AlGaO$_{3}$ [R32, #155], (10$\bar{1}$0) in-plane biaxial strain of -3.6%, no out-of-plane cell relaxation | r2SCAN | strain energy E$_{s}$ 45.97 meV per atom | mean in-plane stress σ$_{∥}$ (positive = tensile) -24.36 GPa
ordered LaRu$_{3}$Si$_{0.5}$Ge$_{1.5}$ [P$\bar{6}$m2, #187], -3.6% isotropic strain within the (0001) plane | PBE (remark: doubtful) | strain energy E$_{s}$ 37.42 meV per atom
α-quartz SiO2 [P3221], +2% biaxial strain in the (0001) plane | BKS (force field) | strain energy E$_{s}$ 2.890 meV per atom | mean in-plane stress σ$_{∥}$ (positive = tensile) 1.766 GPa
Al$_{7}$N$_{2}$P$_{3}$As$_{2}$ [Imm2, #44], under uniaxial strain of +3% in the [001] direction, other dimensions fixed | PBEsol | strain energy E$_{s}$ 5.698 meV per atom | longitudinal stress in uniaxial tension (+) or compression (−) 3.518 GPa